crystal, symmetry, case, functional, remark, result
TaRh, Pmma, "(100) surface, 20.4 Å film", DFT-PBEsol, -, mean density of states in a window of roughly ±0.2 eV centred on EF 0.741 states/eV per atom
BaZn3P3, Pm-3n, "Mg atom occupying a Zn lattice site (MgZn), 1 in every 12 substituted", DFT-HSE06, -, substitution energy -0.42 eV
Ru2CoNi3Al6, P3m1, "neutral vacancy on the Co sublattice (VCo), periodic cell with 48 atoms", OFR2, -, mean density of states in a window of roughly ±0.4 eV centred on EF 0.477 states/eV per atom
Mn2Zr2CGe2, I4/mmm, "(100) surface, 3.8 Å film", DFT-HSE06, -, workfunction 3.74 eV
ThBrCl, P2_1/m, "2D sheet, 2 monolayers", r2SCAN+D3(BJ), -, mean nearest-neighbour (NN) spacing 2.937 Å; separation of the outermost nuclei along the surface normal 11.72 Å; average interlayer spacing 7.373 Å
Ba2TaRuO6, Cmmm, "F substituting for O (next to 2 Ru), 1 in 18", DFT-HSE06, -, mean density of states in a window of roughly ±0.4 eV centred on EF 0.004 states/eV per atom; total spin magnetic moment of the cell 2 μ_B; largest local magnetic moment (spin contribution) 0.968 μ_B
copper metasilicate, Pmma, "Ag atom occupying a Cu lattice site (AgCu), 1 in every 8 substituted", TASK, "not the ground state; doubtful: the moment doesn't fit the electron count, so bands are partly filled on this k-mesh", total spin magnetic moment of the cell 6.905 μ_B; largest local magnetic moment (spin contribution) 0.694 μ_B
SrCuNiP2, I-4m2, -, DFT-r2SCAN, -, mean density of states in a window of roughly ±0.4 eV centred on EF 0.316 states/eV per atom
BaPtGaSn2, I4mm, -, DFT (LDA), -, mean density of states in a window of roughly ±0.4 eV centred on EF 0.354 states/eV per atom
Na2MnSiSe4, P-4, "neutral vacancy on the Mn sublattice (VMn) (site 2 of 2), vs. pure elements, 32 atoms/cell", MS1, doubtful: it includes the strain energy of another functional's geometry, defect formation energy 2.63 eV
TiNbCN, P-6m2, "neutral N vacancy (next to 5 Ti), 36-atom cell, from the pure elements", DFT-r2SCAN, -, defect formation energy 3.49 eV
ScTiNi4Al2, P4/mmm, -, BEEF-vdW, -, mean density of states in a window of roughly ±0.4 eV centred on EF 0.686 states/eV per atom
RbKAgP, P2_1/m, -, DFT-r2SCAN, -, theoretical width of the largest electronic gap close to EF 1.458 eV; theoretical occupied-unoccupied gap 1.458 eV
MgLaNi2Si2, P-3m1, -, DFT-PBEsol, -, K0 110 GPa
cubic dititanium carbide, -, "B atom occupying a C lattice site (BC), 25% B doping", PBEsol+DMFT, -, largest long-lived d-shell local moment in the paramagnetic state 0.079 μ_B; instantaneous d-shell moment (maximum over sites) 1.570 μ_B
YbRu2Ge2, I4/mmm, "neutral Ge-on-Ru antisite, 25-atom cell, from the pure elements", DFT-HSE06, doubtful: it includes the strain energy of another functional's geometry, defect formation energy 1.79 eV
Ga2Al2P3Sb, C2, -, DFT-PBEsol, -, theoretical width of the largest electronic gap close to EF 0.992 eV; theoretical occupied-unoccupied gap 0.992 eV
BaNiF6, R-3m, "(11-20) surface, 3.7 Å film", DFT-r2SCAN, -, electron affinity χ 6.61 eV
GeAs2Te4, R-3m, "Re atom occupying a Ge lattice site (ReGe), 1 in every 4 substituted", r2SCAN+rVV10, "doubtful: the moment doesn't fit the electron count, so bands are partly filled on this k-mesh", total spin magnetic moment of the cell 1.294 μ_B; largest local magnetic moment (spin contribution) 1.164 μ_B
TaNb5W2, I4/mmm, "(100) surface, 9.1 Å film", HISS, -, mean density of states in a window of roughly ±0.2 eV centred on EF 0.688 states/eV per atom
Ga7Te10, R32, "Zr substituting for Ga (site 1 of 3), 1 in 14", DFT (LDA), -, total spin magnetic moment of the cell 1.001 μ_B; largest local magnetic moment (spin contribution) 0.367 μ_B
Au2Ag6Sb, Immm, -, PET-MAD-S 1.6 (machine-learned potential), -, lowest zone-center optical phonon frequency (negative if imaginary) 46.48 cm^-1
NbSn2S6, R-3, "2D sheet, thickness 1 layer", r2SCAN+D3(BJ), -, ΔEf -0.68 eV atom⁻¹
Ca2PdAl3, P6_3/mmc, "(10-10)-oriented surface, 9.7 Å thick layer", vdW-DF3-opt2, doubtful: it includes the strain energy of another functional's geometry, surface energy σ 1.00 J/m^2
Fe3Co2Pt, P-3m1, "(10-10)-oriented surface, 10.5 Å thick layer", DFT-r2SCAN, -, total magnetic moment per atom 2.28 Bohr magnetons per atom
SrPtAl2, R-3m, "neutral B interstitial, 32-atom cell, from the pure elements", SevenNet-0 (machine-learned potential), -, defect formation energy 1.06 eV
RhO2, Pa-3, "(110) surface, 6.8 Å film", DFT (LDA), -, mean density of states in a window of roughly ±0.2 eV centred on EF 0.680 states/eV per atom
Cd4SnS5, I4/mmm, "(100) surface, 7.7 Å film", SOGGA, doubtful: it includes the strain energy of another functional's geometry, surface energy σ 0.54 J/m^2
Mg2AsN3, Cmc2_1, "P atom occupying a N lattice site (PN) (next to 1 As), 1 in every 24 substituted", DFT-HSE06, -, lattice parameter a 10.05 Å; b 5.792 Å; c-axis length 5.043 Å; mean shortest interatomic distance from the doping site 2.149 Å; relative change in mean atomic volume 2.713 %
Ta5Pt, Cmmm, "(010)-oriented surface, 13.5 Å thick layer", DFT-r2SCAN, -, surface energy σ 3.06 J/m^2
Co2NiCu, R3m, "(11-20)-oriented surface, 6.2 Å thick layer", DFT-HSE06, -, workfunction 4.11 eV
Ag2HgSiSeTe3, Cm, "(010)-oriented surface, 8.8 Å thick layer", DFT-HSE06, -, surface energy σ 0.24 J/m^2